| Crystal | Symmetry | Functional | Result |
|---|---|---|---|
| potassium silver fluoride KAgF2 | R-3m, No. 166 | r²SCAN | net magnetic moment 0.00 μB/atom |
| TiTaN3 | Cmcm | PBEsol | density 8.74 g/cm³; energy above competing phases 84 meV/atom; states at Fermi level 0.10 per eV per atom |